Relaxed structures from a DFT study of N on O's site near the interface of Al2SiO5 on GaN(0001)

They can include metastable forms and reference structures, such as a clean host or a free molecule. Learned potentials proposed many of the starting structures, and made any amorphous part.

A periodic cell (Al30Ga75H4N76O75Si15, charge +4, net moment 1 μB), relaxed in r2SCAN:
275
Lattice="11.4785 0 0 -0.4415 11.47 0 0.5053 -0.5656 23.5528" pbc="T T T"
N 3.606 0.932 0.041
N 1.006 10.147 0.033
N 0.488 1.675 0.063
N 2.717 3.974 0.092
N 8.088 5.56 0.097
N 10.292 7.856 0.057
N 7.252 8.623 0.055
N 9.396 10.884 0.079
Ga 8.471 0.728 0.492
Ga 5.399 1.503 0.502
Ga 3.654 7.542 0.543
Ga 7.585 3.743 0.564
Ga 4.527 4.524 0.578
Ga 1.435 5.304 0.625
Ga 9.894 6.019 0.603
Ga 6.716 6.843 0.625
Ga 0.596 8.343 0.641
Ga 5.861 9.846 0.562
Ga 2.825 10.563 0.584
Ga 2.262 2.202 0.682
Ga 10.706 3.009 0.651
Ga 8.957 9.093 0.715
Ga -0.315 11.388 0.708
N 8.492 0.689 2.492
N 5.417 1.456 2.51
N 3.634 7.568 2.546
N 5.862 9.884 2.537
N 2.314 2.2 2.617
N 10.714 2.981 2.612
N 7.618 3.745 2.562
N 4.535 4.501 2.579
N 1.449 5.301 2.586
N 9.848 6.045 2.579
N 6.745 6.818 2.598
N 0.583 8.338 2.586
N 8.967 9.105 2.64
N 2.775 10.624 2.559
N -0.324 11.384 2.635
Ga 6.738 0.182 3.151
Ga 3.653 0.927 3.18
Ga 0.558 1.697 3.239
Ga 8.942 2.459 3.157
Ga 5.85 3.233 3.161
Ga 2.764 4.001 3.178
Ga 11.168 4.774 3.199
Ga 8.073 5.545 3.164
Ga 4.964 6.302 3.154
Ga 1.901 7.068 3.224
Ga 10.297 7.827 3.212
Ga 7.179 8.606 3.191
Ga 4.095 9.347 3.167
Ga 1.022 10.119 3.22
Ga 9.379 10.897 3.209
N 6.747 0.168 5.132
N 4.965 6.306 5.134
N 3.643 0.935 5.161
N 0.58 1.69 5.203
N 8.962 2.451 5.166
N 5.866 3.236 5.237
N 2.762 3.991 5.16
N 11.173 4.763 5.164
N 8.079 5.538 5.174
N 1.889 7.064 5.189
N 10.293 7.838 5.174
N 7.182 8.599 5.162
N 4.09 9.359 5.154
N 1.008 10.127 5.183
N 9.396 10.885 5.171
Ga 5.403 1.396 5.726
Ga 7.673 3.751 5.657
Ga 4.495 4.555 5.733
Ga 6.718 6.819 5.74
Ga 11.599 -0.091 5.821
Ga 8.507 0.655 5.764
Ga 2.341 2.22 5.816
Ga 10.748 2.977 5.755
Ga 1.458 5.275 5.788
Ga 9.87 6.055 5.75
Ga 3.657 7.58 5.786
Ga 0.577 8.352 5.802
Ga 8.95 9.098 5.781
Ga 5.85 9.855 5.777
Ga 2.765 10.621 5.802
N 8.511 0.624 7.733
N 5.402 1.424 7.734
N 10.767 2.966 7.72
N 9.882 6.053 7.712
N 6.704 6.81 7.708
N 11.584 -0.094 7.812
N 2.356 2.232 7.818
N 4.528 4.529 7.758
N 1.469 5.264 7.759
N 3.666 7.561 7.755
N 0.59 8.373 7.769
N 8.945 9.077 7.757
N 5.842 9.864 7.757
N 2.759 10.632 7.789
Ga 5.848 3.226 7.907
N 7.68 3.726 7.985
Ga 8.103 5.665 8.248
Ga 6.74 0.172 8.347
Ga 9.084 2.33 8.284
Ga 11.179 4.752 8.329
Ga 1.892 7.064 8.347
Ga 3.645 0.924 8.422
Ga 0.586 1.685 8.398
Ga 4.97 6.298 8.426
Ga 10.315 7.844 8.353
Ga 7.17 8.579 8.359
Ga 4.072 9.342 8.387
Ga 9.381 10.829 8.435
Ga 2.786 4.025 8.459
Ga 1.007 10.138 8.464
Ga 7.937 3.775 10.164
N 8.109 5.607 10.242
N 6.725 0.189 10.287
N 9.089 2.356 10.324
N 11.121 4.735 10.294
N 1.87 7.061 10.286
N 10.33 7.835 10.307
N 7.156 8.512 10.316
N 3.615 0.919 10.406
N 0.561 1.679 10.368
N 4.946 6.33 10.388
N 4.056 9.358 10.366
N 9.309 10.832 10.437
N 2.74 4.072 10.461
N 0.972 10.166 10.513
N 6.111 3.105 10.634
Ga 9.873 6.08 10.842
Ga 2.308 2.246 10.946
Ga 1.339 5.33 10.934
Ga 5.867 9.811 10.854
Ga 8.436 0.663 11.024
Ga 10.783 2.973 10.996
Ga 6.72 6.744 10.992
Ga 3.59 7.618 10.985
Ga 0.592 8.328 10.961
Ga 8.917 8.998 11.023
Ga 11.489 -0.064 11.058
Ga 5.332 1.147 11.106
Ga 2.763 10.586 11.153
N 5.785 4.017 11.309
Ga 4.034 5.044 11.568
H 8.916 8.55 12.489
O 6.001 10.317 12.58
O 9.889 5.78 12.707
O 3.52 6.671 12.657
O 2.159 2.084 12.79
O 6.933 6.362 12.829
O 1.11 8.103 12.758
O 11.04 0.372 12.912
O 8.214 0.985 12.896
O 5.289 1.645 12.889
O 11.033 3.127 12.901
O 1.163 5.368 12.857
O 3.333 10.39 12.903
O 4.023 4.069 13.171
Al 11.135 4.78 13.523
Al 0.558 1.76 13.564
Al 3.72 2.246 13.729
Al 8.448 5.914 13.672
Al 2.121 6.546 13.796
Al 9.501 0.182 13.899
Al 6.726 1.269 13.877
Si 6.446 9.97 14.049
O 8.109 10.059 14.034
Si 0.593 8.745 14.169
O 10.512 8.853 14.311
O 1.348 10.129 14.441
Si 2.86 10.751 14.4
Al 6.338 7.006 14.488
O 5.831 8.629 14.64
O 3.352 0.844 14.673
Si 4.227 4.69 14.685
O 8.738 4.585 14.761
O 8.125 7.231 14.806
O 6.422 -0.197 14.967
O 6.957 2.506 15.011
O 5.492 5.591 14.961
Al 8.947 8.777 14.98
O 1.134 7.458 15.073
O 0.718 1.732 15.235
O 2.9 5.508 15.196
O 4.021 3.186 15.326
O 11.175 5.203 15.281
O 9.591 0.802 15.458
O 3.598 10.273 15.848
Si 9.712 4.739 16.011
Al 0.086 6.709 16.478
O 8.812 9.522 16.466
Al 1.071 0.847 16.621
Si 6.63 2.5 16.566
Al 5.601 -0.339 16.668
O 5.299 1.515 16.842
O 10.048 3.343 16.797
O 0.765 10.59 16.84
O 9.648 6.095 16.936
Al 9.472 1.416 17.034
Al 3.587 2.423 16.955
O 1.772 3.496 17.056
Al 2.748 5.053 17.124
O 6.55 3.951 17.2
O 11.121 8.173 17.303
O 2.679 0.966 17.378
Al 2.65 10.626 17.421
O 7.739 1.657 17.474
O 1.424 6.189 17.5
O 6.68 6.813 17.63
Al 11.666 3.248 17.708
O 3.859 6.609 17.734
O 6.52 10.204 17.654
O 11.288 1.407 17.883
O 3.99 3.905 17.901
Si 0.346 9.435 17.924
Si 8.146 9.813 17.858
Al 8.379 6.747 18.233
O 1.979 9.062 18.189
O 4.205 10.821 18.217
O 9.291 -0.165 18.326
Si 5.325 6.934 18.5
Al 2.394 7.355 18.505
Al 5.594 4.122 18.652
O 8.372 8.485 18.761
O 11.246 4.165 19.103
O 5.003 8.35 19.221
Al 5.448 10.103 19.221
O 11.167 10.192 19.15
Al 10.735 0.182 19.289
O 8.761 5.33 19.273
Al 7.546 1.716 19.368
O 9.146 2.565 19.393
O 5.457 5.648 19.55
O 6.222 2.822 19.637
Si 9.715 4.113 19.662
O 7.059 0.068 19.926
O 2.061 6.982 20.101
O 10.684 0.926 20.925
O 5.351 10.039 21.093
O 1.725 -0.372 21.272
O 7.673 1.938 21.337
O 1.421 2.585 21.305
O 10.108 3.808 21.278
O 2.338 4.739 21.322
O 9.385 7.343 21.28
O 8.049 9.894 21.332
O 4.627 2.61 21.42
O 6.365 7.532 21.356
O 0.244 8.648 21.442
O 2.947 9.063 21.365
Si 6.255 2.929 21.518
O 6.709 4.474 21.503
Al 5.709 5.897 21.513
O 0.233 6.006 21.46
Si 2.465 6.36 21.52
O 4.086 6.692 21.504
Si 6.752 10.826 21.476
Al 9.439 2.143 21.569
Al 0.458 4.242 21.587
Al 4.622 8.459 21.565
Al 7.939 8.176 21.705
Al 0.847 1.004 21.759
Al 3.064 3.213 21.79
Si 10.871 7.321 21.842
Si 1.526 9.598 21.803
H 4.072 0.37 22.572
H 8.551 4.998 22.628
H 9.909 10.241 22.612
N 7.187 -0.333 23.264
N 6.337 2.696 23.433
N 2.332 6.53 23.376
N 9.475 1.945 23.46
N 11.704 4.174 23.527
N 5.496 5.727 23.546
N 4.641 8.746 23.515

A periodic cell (Al30Ga75H4N76O75Si15, charge +4, net moment 1 μB), relaxed in r2SCAN:
275
Lattice="11.4785 0 0 -0.4415 11.47 0 0.5053 -0.5656 23.5528" pbc="T T T"
N 3.604 0.939 0.043
N 1.006 10.155 0.036
N 0.487 1.68 0.065
N 2.716 3.981 0.097
N 8.088 5.567 0.097
N 10.293 7.864 0.063
N 7.251 8.627 0.055
N 9.395 10.891 0.08
Ga 8.471 0.737 0.487
Ga 5.398 1.508 0.501
Ga 3.651 7.549 0.544
Ga 10.705 3.015 0.649
Ga 7.587 3.749 0.559
Ga 4.526 4.532 0.58
Ga 1.437 5.314 0.629
Ga 9.893 6.028 0.606
Ga 6.713 6.85 0.625
Ga 0.597 8.351 0.646
Ga 5.861 9.851 0.563
Ga 2.824 10.57 0.588
Ga 2.26 2.209 0.685
Ga 8.954 9.1 0.717
Ga -0.316 11.395 0.711
N 8.49 0.699 2.49
N 5.413 1.463 2.51
N 3.631 7.579 2.549
N 5.86 9.894 2.539
N 2.311 2.208 2.619
N 10.712 2.99 2.61
N 7.616 3.755 2.563
N 4.531 4.511 2.583
N 1.447 5.312 2.59
N 9.846 6.056 2.581
N 6.742 6.829 2.598
N 0.582 8.348 2.591
N 8.965 9.116 2.642
N 2.773 10.633 2.563
N -0.326 11.393 2.638
Ga 6.736 0.192 3.152
Ga 3.65 0.936 3.183
Ga 0.555 1.707 3.242
Ga 8.941 2.467 3.152
Ga 5.845 3.241 3.153
Ga 2.759 4.009 3.179
Ga 11.166 4.783 3.2
Ga 8.071 5.558 3.159
Ga 4.961 6.314 3.153
Ga 1.9 7.079 3.229
Ga 10.296 7.839 3.215
Ga 7.177 8.617 3.193
Ga 4.093 9.357 3.172
Ga 1.02 10.13 3.224
Ga 9.376 10.908 3.212
N 6.744 0.182 5.134
N 4.962 6.32 5.133
N 3.639 0.946 5.164
N 0.574 1.702 5.206
N 8.957 2.463 5.165
N 5.858 3.247 5.24
N 2.755 4 5.16
N 11.168 4.773 5.163
N 8.076 5.555 5.172
N 1.889 7.076 5.195
N 10.29 7.853 5.175
N 7.179 8.614 5.164
N 4.088 9.371 5.162
N 1.006 10.14 5.188
N 9.391 10.901 5.175
Ga 7.665 3.766 5.617
Ga 5.398 1.404 5.731
Ga 4.485 4.571 5.726
Ga 9.868 6.068 5.75
Ga 6.713 6.835 5.741
Ga 11.595 -0.079 5.825
Ga 8.501 0.67 5.775
Ga 2.335 2.229 5.819
Ga 10.741 2.99 5.761
Ga 1.452 5.286 5.789
Ga 3.657 7.592 5.793
Ga 0.576 8.365 5.806
Ga 8.948 9.113 5.784
Ga 5.847 9.871 5.784
Ga 2.763 10.633 5.811
N 8.502 0.648 7.741
N 5.395 1.443 7.741
N 10.755 2.98 7.722
N 4.515 4.543 7.747
N 9.882 6.07 7.708
N 6.7 6.831 7.706
N 11.581 -0.081 7.815
N 2.348 2.24 7.822
N 1.464 5.275 7.758
N 3.673 7.569 7.767
N 0.593 8.386 7.772
N 8.944 9.094 7.759
N 5.838 9.889 7.765
N 2.759 10.646 7.8
Ga 5.84 3.246 7.885
N 7.656 3.75 8.033
Ga 9.07 2.356 8.311
Ga 11.173 4.766 8.331
Ga 8.104 5.696 8.252
Ga 1.893 7.073 8.346
Ga 6.731 0.198 8.365
Ga 3.643 0.94 8.437
Ga 0.574 1.699 8.402
Ga 4.977 6.295 8.427
Ga 10.315 7.861 8.354
Ga 7.166 8.601 8.359
Ga 4.072 9.354 8.396
Ga 9.374 10.85 8.437
Ga 2.78 4.032 8.452
Ga 1.005 10.153 8.47
Ga 7.847 3.83 10.155
N 8.116 5.656 10.234
N 6.702 0.242 10.311
N 9.045 2.41 10.32
N 11.125 4.75 10.292
N 1.883 7.064 10.283
N 10.337 7.854 10.306
N 7.149 8.549 10.311
N 3.623 0.945 10.425
N 0.543 1.698 10.373
N 4.985 6.27 10.402
N 4.059 9.354 10.376
N 9.301 10.861 10.435
N 2.754 4.072 10.456
N 0.976 10.182 10.519
Ga 9.877 6.096 10.846
Ga 1.343 5.334 10.933
Ga 5.862 9.846 10.863
Ga 8.432 0.704 11.024
Ga 2.292 2.256 10.952
Ga 10.748 2.993 10.99
Ga 6.739 6.782 10.993
Ga 3.611 7.601 10.979
Ga 0.603 8.337 10.956
Ga 8.918 9.022 11.017
Ga 11.484 -0.052 11.062
Ga 5.324 1.213 11.165
N 6.288 3.183 11.205
Ga 2.771 10.594 11.164
Ga 4.053 5.033 11.539
N 6.672 3.552 12.259
H 8.918 8.572 12.479
O 3.52 6.64 12.639
O 5.986 10.269 12.603
O 9.874 5.777 12.706
O 1.11 8.076 12.748
O 2.14 2.117 12.8
O 6.913 6.387 12.824
O 11.036 0.366 12.921
O 8.199 0.959 12.906
O 11.007 3.125 12.896
O 1.158 5.343 12.85
O 3.302 10.39 12.922
O 5.213 1.482 12.994
O 4.165 4.03 13.094
Al 11.119 4.775 13.52
Al 0.535 1.77 13.574
Al 3.691 2.178 13.747
Al 8.419 5.874 13.659
Al 2.127 6.515 13.781
Al 9.492 0.158 13.901
Al 6.723 1.246 13.911
O 8.109 10.029 14.043
Si 6.445 9.944 14.071
Si 0.582 8.693 14.164
O 10.502 8.785 14.308
Si 2.82 10.729 14.421
Al 6.338 6.996 14.502
O 1.327 10.07 14.464
Si 4.27 4.657 14.63
O 3.204 0.821 14.712
O 5.829 8.614 14.685
O 8.737 4.561 14.757
O 8.121 7.195 14.806
O 6.438 -0.222 14.995
O 6.982 2.481 15.037
O 5.523 5.557 14.958
Al 8.941 8.74 14.984
O 2.934 5.47 15.141
O 1.137 7.409 15.059
O 0.658 1.755 15.251
O 4.018 3.16 15.279
O 11.173 5.178 15.281
O 9.57 0.767 15.464
O 3.598 10.279 15.854
Si 9.706 4.721 16.009
Al 0.085 6.687 16.472
O 8.811 9.484 16.472
Al 1.083 0.85 16.61
Si 6.643 2.487 16.585
Al 5.61 -0.351 16.677
O 5.299 1.511 16.836
O 10.037 3.326 16.799
O 0.774 10.596 16.843
Al 3.587 2.42 16.941
O 9.651 6.082 16.932
Al 9.476 1.395 17.034
O 1.786 3.489 17.036
Al 2.767 5.049 17.088
O 6.574 3.941 17.21
O 11.14 8.163 17.288
O 2.681 0.973 17.397
Al 2.655 10.634 17.432
O 7.745 1.641 17.499
O 1.441 6.176 17.476
O 6.686 6.806 17.627
Al 11.671 3.239 17.683
O 3.87 6.609 17.709
O 6.529 10.193 17.667
O 11.292 1.399 17.882
O 4.009 3.909 17.863
Si 0.357 9.428 17.915
Si 8.154 9.796 17.864
Al 8.384 6.739 18.231
O 1.991 9.057 18.179
O 4.213 10.821 18.224
O 9.307 -0.185 18.324
Si 5.328 6.931 18.492
Al 2.403 7.347 18.485
Al 5.6 4.122 18.647
O 8.379 8.472 18.774
O 11.251 4.165 19.075
O 11.178 10.177 19.147
O 5.004 8.344 19.216
Al 5.456 10.095 19.225
Al 10.75 0.171 19.285
O 8.767 5.327 19.274
Al 7.545 1.719 19.384
O 9.149 2.564 19.423
O 5.448 5.647 19.545
O 6.216 2.822 19.64
Si 9.729 4.115 19.655
O 7.067 0.068 19.936
O 2.07 6.98 20.083
O 10.69 0.923 20.921
O 5.354 10.034 21.093
O 1.73 -0.366 21.273
O 7.67 1.947 21.345
O 1.422 2.59 21.312
O 10.131 3.821 21.272
O 2.342 4.742 21.325
O 9.39 7.331 21.288
O 8.051 9.888 21.337
O 4.625 2.608 21.428
O 6.363 7.53 21.358
O 0.242 8.657 21.445
O 2.943 9.061 21.367
Al 9.444 2.154 21.549
Si 6.252 2.933 21.522
O 6.701 4.479 21.505
Al 5.699 5.899 21.512
O 0.264 6.023 21.471
Si 2.451 6.367 21.514
O 4.078 6.696 21.506
Si 6.755 10.822 21.48
Al 0.468 4.248 21.599
Al 4.619 8.459 21.569
Al 7.941 8.169 21.704
Al 0.847 1.008 21.759
Al 3.065 3.217 21.795
Si 10.877 7.328 21.849
Si 1.526 9.605 21.806
H 4.068 0.378 22.574
H 8.552 5.009 22.628
H 9.909 10.247 22.613
N 7.187 -0.33 23.265
N 9.477 1.954 23.45
N 6.335 2.703 23.438
N 2.331 6.538 23.379
N 11.705 4.184 23.534
N 5.493 5.733 23.549
N 4.64 8.753 23.517

A periodic cell (Al30Ga75H4N76O75Si15, charge +4, net moment 1 μB), relaxed in r2SCAN:
275
Lattice="11.4785 0 0 -0.4415 11.47 0 0.5053 -0.5656 23.5528" pbc="T T T"
N 3.595 0.931 0.046
N 0.475 1.672 0.072
N 2.703 3.973 0.089
N 8.076 5.566 0.097
N 10.288 7.855 0.068
N 7.254 8.621 0.079
N 1.004 10.146 0.053
N 9.39 10.881 0.098
Ga 8.467 0.732 0.515
Ga 5.39 1.505 0.506
Ga 7.575 3.744 0.566
Ga 4.507 4.53 0.59
Ga 1.423 5.307 0.627
Ga 9.885 6.017 0.619
Ga 3.638 7.548 0.572
Ga 5.864 9.852 0.592
Ga 2.817 10.57 0.617
Ga 2.25 2.201 0.696
Ga 10.693 3.014 0.654
Ga 6.711 6.846 0.657
Ga 0.595 8.34 0.658
Ga 8.957 9.094 0.749
Ga -0.323 11.389 0.732
N 8.48 0.688 2.506
N 5.407 1.447 2.494
N 7.605 3.744 2.536
N 2.303 2.193 2.625
N 10.698 2.982 2.605
N 4.519 4.504 2.562
N 1.438 5.299 2.586
N 9.838 6.046 2.585
N 6.735 6.818 2.612
N 3.626 7.565 2.556
N 0.574 8.333 2.6
N 5.86 9.883 2.559
N 2.768 10.619 2.579
N 8.961 9.104 2.669
N -0.337 11.378 2.657
Ga 6.725 0.19 3.193
Ga 3.658 0.927 3.215
Ga 8.922 2.466 3.188
Ga 5.843 3.225 3.179
Ga 2.76 3.995 3.204
Ga 11.157 4.765 3.22
Ga 8.063 5.524 3.199
Ga 4.96 6.285 3.192
Ga 7.174 8.599 3.236
Ga 4.095 9.344 3.203
Ga 0.541 1.701 3.261
Ga 1.892 7.058 3.251
Ga 10.29 7.818 3.252
Ga 1.015 10.113 3.253
Ga 9.362 10.9 3.254
N 5.84 3.221 5.141
N 4.956 6.286 5.148
N 6.725 0.175 5.161
N 3.642 0.928 5.177
N 0.55 1.694 5.21
N 8.934 2.457 5.151
N 2.752 3.986 5.164
N 11.158 4.757 5.168
N 8.063 5.522 5.162
N 1.878 7.06 5.2
N 10.28 7.833 5.211
N 7.171 8.594 5.201
N 4.085 9.348 5.17
N 0.999 10.117 5.206
N 9.371 10.886 5.216
Ga 11.59 -0.086 5.838
Ga 8.478 0.69 5.812
Ga 5.399 1.448 5.806
Ga 2.321 2.21 5.824
Ga 10.7 2.978 5.793
Ga 7.603 3.732 5.771
Ga 4.516 4.505 5.782
Ga 1.442 5.266 5.81
Ga 9.838 6.033 5.78
Ga 6.714 6.793 5.773
Ga 3.653 7.565 5.813
Ga 0.571 8.343 5.848
Ga 8.936 9.095 5.829
Ga 5.835 9.866 5.82
Ga 2.763 10.619 5.837
N 10.709 2.976 7.749
N 7.607 3.725 7.729
N 4.511 4.5 7.736
N 9.86 6.034 7.732
N 6.708 6.776 7.733
N 11.581 -0.093 7.816
N 8.477 0.681 7.781
N 5.393 1.436 7.766
N 2.316 2.2 7.798
N 1.447 5.263 7.762
N 3.659 7.553 7.762
N 0.582 8.355 7.819
N 8.935 9.082 7.847
N 5.829 9.848 7.799
N 2.751 10.607 7.807
Ga 8.079 5.525 8.278
Ga 6.706 0.17 8.408
Ga 3.639 0.914 8.43
Ga 0.538 1.704 8.405
Ga 8.951 2.474 8.358
Ga 5.823 3.235 8.366
Ga 2.768 3.996 8.411
Ga 11.171 4.75 8.379
Ga 4.947 6.26 8.411
Ga 1.909 7.039 8.402
Ga 10.313 7.791 8.366
Ga 7.125 8.536 8.36
Ga 9.366 10.908 8.391
Ga 4.055 9.315 8.451
Ga 1.001 10.141 8.497
N 8.134 5.535 10.194
N 8.979 2.471 10.322
N 5.825 3.244 10.312
N 11.18 4.762 10.345
N 1.912 7.041 10.33
N 6.689 0.156 10.386
N 3.623 0.904 10.404
N 0.505 1.696 10.374
N 2.762 3.999 10.385
N 4.954 6.238 10.385
N 10.318 7.812 10.406
N 7.146 8.475 10.404
N 4.049 9.283 10.411
N 9.306 10.883 10.446
N 0.977 10.178 10.529
Ga 8.926 9.046 10.596
Ga 7.639 3.768 10.783
Ga 2.288 2.208 10.904
Ga 9.843 6.008 10.914
Ga 6.735 6.609 10.9
Ga 5.8 9.815 10.947
Ga 8.418 0.753 10.964
Ga 5.37 1.469 10.956
Ga 10.714 3.009 10.994
Ga 1.461 5.292 10.981
Ga 0.64 8.323 10.965
Ga 11.506 -0.041 11.081
Ga 4.517 4.487 11.091
Ga 3.652 7.502 11.144
Ga 2.817 10.596 11.163
N 7.513 4.061 12.64
O 6.771 5.476 12.622
O 1.099 8.179 12.75
O 6.035 9.621 12.737
O 8.237 1.18 12.831
O 5.361 1.811 12.821
O 2.187 2.148 12.768
O 9.818 5.801 12.805
O 11.017 0.459 12.909
O 11.05 3.205 12.913
O 1.218 5.463 12.878
O 3.614 7.052 12.905
H 7.845 9.854 12.943
O 3.373 10.501 12.937
O 4.183 4.186 12.972
Al 6.96 2.37 13.413
Al 0.587 1.837 13.548
Al 11.178 4.877 13.507
Al 3.796 2.296 13.649
Al 8.259 5.503 13.67
Al 2.186 6.683 13.792
O 8.149 10.059 13.849
Al 9.455 0.375 13.876
Si 0.573 8.824 14.134
O 10.468 8.823 14.196
Si 6.141 9.832 14.289
O 1.284 10.241 14.398
Si 2.821 10.854 14.405
Si 4.299 4.809 14.499
O 8.019 7.107 14.587
O 3.349 0.952 14.683
Al 8.909 8.631 14.831
O 8.679 4.548 15.046
O 5.587 5.592 14.996
O 6.362 -0.297 15.07
O 7.097 2.411 15.079
O 2.962 5.562 15.127
O 1.137 7.566 15.073
O 0.684 1.755 15.225
O 4.072 3.289 15.181
O 5.886 8.556 15.18
O 11.2 5.252 15.287
O 9.606 0.756 15.496
Al 6.463 6.969 15.542
O 3.513 10.329 15.85
Si 9.808 4.757 16.098
O 8.594 9.372 16.299
Al 0.132 6.785 16.435
Al 1.089 0.889 16.605
Si 6.688 2.483 16.585
Al 5.592 -0.303 16.665
O 5.317 1.563 16.84
Al 3.634 2.45 16.803
O 10.138 3.381 16.909
O 0.774 10.635 16.873
O 1.775 3.532 17.003
Al 2.772 5.068 16.979
O 9.727 6.158 16.969
Al 9.506 1.408 17.052
O 6.622 3.945 17.214
O 2.702 1.028 17.348
O 11.127 8.229 17.293
O 1.467 6.217 17.437
O 6.694 6.854 17.366
Al 2.652 10.681 17.426
O 7.779 1.65 17.535
O 3.902 6.672 17.655
O 6.544 10.251 17.692
Al 0.261 3.256 17.786
O 4.017 3.947 17.787
Si 8.138 9.788 17.759
O 11.322 1.413 17.92
Si 0.383 9.462 17.943
O 9.385 -0.251 18.216
Al 8.511 6.753 18.227
O 2.01 9.08 18.183
O 4.216 10.845 18.223
Si 5.349 6.967 18.41
Al 2.418 7.364 18.454
Al 5.589 4.116 18.601
O 8.384 8.462 18.683
O 5.137 8.371 19.136
O 11.31 4.148 19.215
Al 5.484 10.137 19.209
O 11.22 10.182 19.2
Al 10.758 0.156 19.279
O 8.801 5.33 19.256
Al 7.536 1.75 19.399
O 9.16 2.567 19.444
O 5.596 5.702 19.417
O 6.19 2.836 19.635
Si 9.74 4.109 19.69
O 7.106 0.084 19.959
O 2.081 6.977 20.049
O 10.675 0.912 20.92
O 5.353 10.035 21.078
O 1.748 -0.364 21.299
O 7.655 1.988 21.346
O 1.407 2.58 21.309
O 10.086 3.837 21.315
O 2.342 4.736 21.304
O 9.392 7.329 21.284
O 8.053 9.869 21.341
O 4.605 2.589 21.424
O 6.36 7.548 21.381
O 2.943 9.042 21.381
Si 6.223 2.938 21.52
O 6.653 4.492 21.486
Al 5.7 5.926 21.546
O 0.285 6.037 21.47
Si 2.444 6.363 21.488
O 4.083 6.69 21.457
O 0.243 8.659 21.46
Si 6.761 10.808 21.486
Al 9.43 2.15 21.562
Al 0.458 4.246 21.555
Al 4.621 8.469 21.604
Al 7.946 8.163 21.739
Al 0.835 0.998 21.765
Al 3.048 3.206 21.789
Si 1.529 9.602 21.823
Si 10.879 7.329 21.857
H 4.05 0.363 22.577
H 8.549 5.014 22.628
H 9.902 10.237 22.631
N 7.186 -0.335 23.266
N 6.318 2.708 23.43
N 2.34 6.533 23.369
N 9.466 1.942 23.454
N 11.697 4.179 23.515
N 5.491 5.739 23.549
N 4.641 8.749 23.535
